DFT results

* perovskite SrTiO3 with 1 Hf for Ti in 4 formula units, (001) film at +2% biaxial strain, space group P1, pseudocubic axes a ≤ b: PBEsol (remark: not checked against measurements; for one orientation of the dopants; omits the quantum motion that keeps real SrTiO3 non-polar; includes local shifts around the defects) average polar shift of Ti in the a direction 0.116 Å, average polar displacement of Ti along b 0.117 Å, mean polar off-centring of titanium along the c axis 0.047 Å
* the reaction hfac* + HCOOH* → Hhfac* + HCOO* on Rh(111), Hhfac: hexafluoroacetylacetone (enol), hfac: hexafluoroacetylacetonate: harmonic transition-state theory on rev-vdW-DF2 (remark: this method missed its lab check on barriers) log10(k_rev/s⁻¹) at 300 °C, per site at unit coverages 9.5
* bare (111) face of copper, inhibitor layer of p-toluidine (bound by toluidine → C7H8N* + ½ H2), supercell area of 1.48 nm²: RPBE//r²SCAN+rVV10 (remark: r2SCAN+rVV10 missed its lab check on layers' densities and losses) saturation coverage, until sites run out or further molecules gain over 0.5 eV less than the first 4.7 molecules per nm²
* a-HfO2 slab with 6.7 surface OH per nm², reaction butanal → butanal* (bound by its C and its O), surface cell area 1.19 nm², p = 10 Pa: transition-state theory on HSE06-D3(BJ)//r²SCAN+rVV10 (remark: r2SCAN+rVV10 missed its lab check on sticking probabilities; one patch of a glass that a learned potential made; with estimated vibrations) log10 of the first-order rate constant for reaction of the adsorbed species, in s⁻¹, at 250 °C 8.0
* CrB-type SiZr: r²SCAN + spin-orbit coupling + Boltzmann transport (remark: the same calculation in r2SCAN missed its lab check) a-axis phonon-limited resistivity at 295 K 14.8 uOhm cm, phonon-limited electrical resistivity along b at 295 K 14.3 uOhm cm, phonon-limited electrical resistivity along c at 295 K 11.2 uOhm cm, phonon-limited electrical resistivity at 295 K, averaged over directions 13.3 uOhm cm
* polar orthorhombic (Pca21) Hf0.5Zr0.5O2 with Ga on 6.25% of the cation sites and compensating vacancies on 1.56% of the O sites, biaxially strained (+2%) (111) film, one Hf15Zr15Ga2O63 special quasi-random supercell, monodomain state, direction 1 the long axis and direction 3 the polar axis, with P measured from fluorite: r²SCAN+rVV10 (remark: functionals disagree widely) frozen-ion piezoelectric stress coefficient e33 0.55 C/m2, internal-strain term of e33 -1.97 C/m2
* bare (110) face of molybdenum, reaction Hf(NMe2)4 → C8H23HfN4* + H* (by C-H scission; Hf(NMe2)4 = tetrakis(dimethylamido)hafnium) at a full inhibitor layer of bis(dimethylamino)dimethylsilane (bound by SiMe2(NMe2)2 → SiC6H17N2* + ½ H2; 2.0 per nm²), supercell area of 1.54 nm²: rev-vdW-DF2//r²SCAN+rVV10 (remark: not checked against measurements; a product has no bond to the surface, and might desorb; the inhibitors move aside, over an unknown barrier) energy of the adsorbed products relative to the separated reactants 0.43 eV
* HfCp2Cl2 adsorbed on bare monoclinic WO3(001), molecularly adsorbed at 0.92 per nm²: r²SCAN+rVV10 (remark: at best metastable, as a reacted form is lower in r2SCAN+rVV10) net atoms-in-molecules (Bader) charge on the adsorbate 0.10 e, adsorption-induced change in vacuum level, ΔE_vac -0.93 eV
* beta-N4Si3, Al on the Si site neighboring an interstitial H atom, charge -1, spin 1/2, about Cs symmetry, nucleus: Si with 4 N at 1.73 to 1.74 Å, 2.71 Å from the atom with the most spin: r²SCAN on HSE06 geometries (remark: this charge is never the stable one; the isotropic part lacks core polarization) isotropic ²⁹Si hyperfine parameter A_iso -2.30 MHz, axial component b of the ²⁹Si hyperfine tensor (A∥ = a + 2b) -0.46 MHz
* layer of adsorbed O atoms on Mo/Si-terminated tetragonal MoSi2(110), A = 1.25 nm²: harmonic free energies on r²SCAN+rVV10//rev-vdW-DF2 (remark: not checked against measurements; rough, and ignores reactions; a lower bound, as no denser layer was counted) θeq(200 °C, 10 Pa O2) 16.8 per nm², θeq(300 °C, 10 Pa O2) 16.8 per nm², θeq(400 °C, 10 Pa O2) 16.8 per nm²
* bare Mo(110) vs. methylated amorphous SiO2 standing in for SiOCH, σ(Si-CH3) = 2.8 nm⁻², σ(OH) = 1.4 nm⁻², initial uptake of tricarbonyl(cycloheptatriene)molybdenum with no inhibitor, under 10 Pa of precursor: transition-state theory on r²SCAN+rVV10 (no better than guessing on published processes) (remark: this method missed its lab check on sticking probabilities; first steps on ideal surfaces, not a film's selectivity; one patch of a glass that a learned potential made; the limits are for a further step that takes 1 s or no time; the slab may have a lower form; this approach missed its lab check on selectivity; uptake on Mo(110) may be too high; uptake on SiOCH may be too low) log10 uptake-rate ratio, Mo(110) over SiOCH, at 150 °C (lower bound) 7.0, log10 uptake-rate ratio, Mo(110) over SiOCH, at 250 °C (lower bound) 7.0, log10 uptake-rate ratio, Mo(110) over SiOCH, at 350 °C (lower bound) 6.9, upper bound on log10 of the uptake-rate ratio, Mo(110) to SiOCH, at 150 °C 12.7, upper bound on log10 of the uptake-rate ratio, Mo(110) to SiOCH, at 250 °C 13.9, upper bound on log10 of the uptake-rate ratio, Mo(110) to SiOCH, at 350 °C 13.4
* Cu4Si2Zr3 (space group #189), geometry optimized at the r²SCAN level: PBEsol ⟨vF⟩ 2.63 ×10⁵ m/s
* Cl-covered Si(110), reaction AsH3(g) + Cl* → AsH2* + HCl(g) (exchange with a surface group; the two bonds swap partners) at a surface Si atom, 1.25 nm² cell: HSE06-D3(BJ)//r²SCAN+rVV10 with a ωB97M-V cluster correction (remark: not checked against measurements; includes the strain of a crowded layer) adsorption energy prior to reaction (negative values indicate binding) -0.18 eV, reaction energy from separated reactants to separated products 0.40 eV
* D022 TaNi3 (space group I4/mmm), r2SCAN structure: PBEsol + Boltzmann transport with a constant mean free path (remark: not checked against measurements) transverse ordinary magnetoresistance Δρ/ρ0 (three-axis mean, B × mean free path = 100 T·nm) 0.18 %, transverse ordinary magnetoresistance Δρ/ρ0 (three-axis mean, B × mean free path = 1000 T·nm) 12 %, orbital LMR at B × MFP = 100 T nm (mean of three axes) 0.16 %, orbital LMR at B × MFP = 1000 T nm (mean of three axes) 11 %
* polar Pca2₁ HfO2 with cation-site Sc and anion-site H fractions of 3.12% and 1.56% respectively, cell and ions relaxed to zero stress, single Hf31ScO63H SQS cell, single-domain state, 1 along the long axis, 3 along P measured from the fluorite phase: HSE06 (remark: not checked against measurements) d33 -1.5 pm/V, d31 -3.7 pm/V, d32 -1.6 pm/V, d15 -3.3 pm/V, d24 5.2 pm/V, effective piezoelectric coefficient d33,f of a clamped film along c -2.95 pm/V
* gas-phase reaction Hf(iBu)(NMe2)3 → HfH(NMe2)3 + Me2C=CH2: PBE0-D3(BJ) (remark: not checked against measurements) enthalpy of activation at 298 K (one step) 125.2 kJ mol⁻¹, ΔS‡ (298 K, 1 bar), one step -17 J/(mol K)
* a-SiO2 slab with 4.1 surface OH per nm², reaction O-[C4H12NSi]* + AlMe3 → O-AlMe2* + [C4H12NSi]Me (AlMe3 = trimethylaluminium) at a full inhibitor layer of bis(dimethylamino)dimethylsilane (bound by SiMe2(NMe2)2 + H* → SiC4H12N* + C2H7N; 2.1 per nm²), surface cell area 1.45 nm², p = 10 Pa: transition-state theory on HSE06-D3(BJ)//r²SCAN+rVV10 (remark: not checked against measurements; one patch of a glass that a learned potential made; other bonds change too; the slab has a lower form; with estimated vibrations) base-10 logarithm of the per-site net rate in s⁻¹ at 150 °C, assuming no competing reactions -11.0, base-10 logarithm of the per-site net rate in s⁻¹ at 250 °C, assuming no competing reactions -9.1, base-10 logarithm of the per-site net rate in s⁻¹ at 350 °C, assuming no competing reactions -7.9
* the gas-phase dissociative ionization e⁻ + InH3(AsH3) → InH2(AsH3) + H⁺ + 2 e⁻: ωB97M-V//ωB97X-D3(BJ) (remark: not checked against measurements) thermochemical threshold at 0 K 16.58 eV
* transfer of one iodine atom from adsorbed Mo(NH2)I to the Mo/N-terminated β-Mo2N(001) surface to leave adsorbed Mo(NH2): RPBE//rev-vdW-DF2 (remark: the program warned about an electronic state) forward activation barrier from the adsorbed reactant 0.41 eV
* BSG oxide with a 4:15 B-to-Si atomic ratio (simulation cell Si30B8O72), reaction B-O + HF → B-F + H-O of one molecule with one B-O bond, at one 1.37 Å bond picked for a low transition state, with the attacked B bonded to 3 O, and the leaving O to 1 B and 1 Si at an angle of 125° to the bond, in the product: r²SCAN+rVV10 (remark: the glass is a bond-switching model; the attacked bond doesn't fully break) net charge on the attacked B by Bader partitioning 2.46 e, leaving O Bader charge -1.48 e, net atomic charge of the molecule's F from Bader analysis -0.86 e, net Bader charge on the transferring H 0.68 e
* amorphous In-Ga-Zn oxide (In:Ga:Zn = 3:1:1), O atom (bonded to 3 In; 2.18 Å from the defect) at an O vacancy (charge 0; the missing O was bonded to 2 In and 1 Zn; nearest metals In at 2.0 Å, Zn at 2.1 Å, In at 2.6 Å, In at 2.7 Å and Ga at 3.4 Å): r2SCAN (remark: such values missed their lab check; a learned potential made the glass; it may ionize in a larger cell) ¹⁷O NMR quadrupolar coupling parameter C_Q 1.59 MHz, electric field gradient asymmetry parameter 0.67
* gas-phase reaction ScCl2(NEtMe) → ScCl2 + NEtMe: PBE0-D3(BJ) initial-state Sc-N bond length for the ligand that is lost 1.936 Å, summed Wiberg-Mayer bond order to the departing ligand 1.06, relaxed force constant of the bond that breaks 315 N/m, atoms-in-molecules (AIM) charge on the leaving ligand in the reactant -0.53 e, electronic dissociation energy to frozen fragments 382 kJ mol⁻¹
* RuSi (space group #221), interstitial B atom: PBEsol + defect scattering theory (remark: not checked against measurements; may not be converged with the cell's size) specific residual resistivity (dilute limit) 7.66 μΩ cm per at.%
* IrSiTi (space group #62), r2SCAN-relaxed structure, b < a < c: PBEsol + Boltzmann transport with a constant mean free path (remark: the same calculation in r2SCAN missed its lab check) nH(295 K) from the magnitude of the mean Hall coefficient 18.6 ×10²² cm⁻³, Hall mobility per nm of mean free path at 295 K 0.192 cm2/V·s
* the reactant complex of the gas-phase ligand exchange TaI5 + SiH3N(CH3)2 → Ta(N(CH3)2)I4 + SiH3I, singlet: ωB97X-D3(BJ) entropy relative to the separated reactants at 298 K and 1 bar -202.4 J/(mol K), sum of Hirshfeld atomic charges Σq over the fragment from reactant 1 -0.10 e
* amorphous-phase InGaZnO4, In atom (bonded to 6 O; 3.79 Å from the defect) at an O vacancy (charge 0; the missing O was bonded to 2 In and 2 Zn; nearest metals In at 1.4 Å, Zn at 1.8 Å, In at 2.4 Å, Zn at 2.8 Å and In at 3.8 Å): HSE06 on r²SCAN geometries (remark: such values missed their lab check, which had only other elements; a learned potential made the glass) ¹¹⁵In NQCC (C_Q) 242 MHz
* gas-phase reaction Al(CH3CH(CH2)CH3)2Cl → Al(CH3CH(CH2)CH3)Cl + CH3CH(CH2)CH3: CCSD(T)//PBE0-D3(BJ) (remark: not checked against measurements) 298 K enthalpy of reaction 330.1 kJ mol⁻¹
* gas-phase ion-pair formation e⁻ + TaEtCl3 → TaCl3⁻ + C2H5⁺ + e⁻: r²SCAN-D4//ωB97X-D3(BJ) (remark: not checked against measurements; a ground state's spin is unsure) thermochemical threshold at 0 K 9.57 eV
* Al3Sc (space group #221), I trapped at a vacancy of Al, 4 Sc and 8 Al around the I atom, energy to form the vacancy counted, I2 gas as the I source, removed Al placed in a pure Al reservoir: PBEsol on rescaled r²SCAN geometries (remark: not checked against measurements) dissolution energy neglecting zero-point vibrations 2.50 eV, ZPE-corrected solution energy (ZPE from r2SCAN) 2.51 eV
* Pca2₁ Hf0.5Zr0.5O2 with an uncompensated oxygen-vacancy concentration of 1.56% of the O sublattice, fully relaxed, single Hf16Zr16O63 SQS: LDA (remark: not checked against measurements) tr(ε^S)/3 (static, relative) 22.8, average high-frequency dielectric constant ε∞ 5.56, κ along the long axis a (static, fixed strain) 20.3, static dielectric constant along b at fixed strain 25.0, εcc(0) at fixed strain, c being the polar axis 23.1
* AlMe2Cl adsorbed on fluorinated monoclinic ZrO2(-111), with 18.0 F per nm², molecularly adsorbed at 0.75 per nm²: HSE06-D3//r²SCAN+rVV10 (remark: not checked against measurements; the surface is metastable, as it has a lower form; at best metastable, as a reacted form is lower in r2SCAN+rVV10; a bond of the surface opens) adsorption energy referenced to half a gas-phase [AlMe2Cl]2 molecule -0.90 eV
* a-Al2O3 slab with 7.2 surface OH per nm², bis(ethylbenzene)molybdenum adsorbed on a full inhibitor layer of ethanol (bound by EtOH + OH* → C2H5O* + H2O; 5.4 per nm²), less one molecule per cell,, supercell area of 1.11 nm²: transition-state theory on r²SCAN+rVV10 (remark: not checked against measurements; crowded by its periodic images; one patch of a glass that a learned potential made; the slab has a lower form; with estimated vibrations) Ea(molecular desorption, 250 °C) in the Arrhenius rate law 0.84 eV, log10 of the prefactor of molecular desorption in s⁻¹ at 250 °C 18.4, log10 k_des (k_des in s⁻¹) for desorption of the intact molecule at 150 °C 8.4, log10 k_des (k_des in s⁻¹) for desorption of the intact molecule at 250 °C 10.4, log10 k_des (k_des in s⁻¹) for desorption of the intact molecule at 350 °C 11.6